Computed values

Crystal & Symmetry & Case & Functional & Result \\
\hline
GaAlSiO5 & P-1 & gap: G0W0, wavelength: 589, thickness: 500 & r2SCAN with independent particles and G0W0's gap & spread in the absorption edge across light polarizations 0.21 eV; α at λ = 589 nm 0.00 per μm; independent-particle electronic dielectric constant 2.82; Abbe value 98.5 \\
ZnKP & P-6m2 & gap: HSE06, wavelength: 589, thickness: 500 & r2SCAN with independent particles and HSE06's gap & spread in the absorption edge across light polarizations 1.27 eV; α at λ = 589 nm 3.22 per μm; maximum theoretical power conversion efficiency (PCE) of a solar absorber layer 500 nm thick 25.1 %; independent-particle electronic dielectric constant 6.75 \\
grossular (Al2Ca3Si3O12) & - & gap: HSE06, wavelength: 589, thickness: 500 & r2SCAN+rVV10 with independent particles and HSE06's gap & spread in the absorption edge across light polarizations 0.00 eV; α at λ = 589 nm 0.00 per μm; independent-particle electronic dielectric constant 2.93; Abbe value 80.4 \\
FeMnBa2O6 & Amm2 & gap: HSE06, wavelength: 589, thickness: 500 & r2SCAN+U with independent particles and HSE06's gap & spread in the absorption edge across light polarizations 0.11 eV; α at λ = 589 nm 5.09 per μm; maximum theoretical power conversion efficiency (PCE) of a solar absorber layer 500 nm thick 27.9 %; independent-particle electronic dielectric constant 6.41 \\